DFT results

Task: estimate the r2SCAN molecular dynamics result for the recoil ejection of O from the surface of bare monoclinic ZrO2(-111) (kick 25° from the outward normal at a random open azimuth to the O atom, which has 2 O-Zr bonds to the surface and is outermost, 1.33 nm² cell at 0 K, one trajectory after a recoil of 13.18 eV).
Answer: rise of the O (at 5.11 fs) 0.57 Å, rise of the O (at 9.92 fs) 1.04 Å, rise of the O (at 16.31 fs) 1.55 Å, rise of the O (at 23.44 fs) 2.02 Å, rise of the O (at 32.38 fs) 2.50 Å and rise of the O (at 44.7 fs) 3.04 Å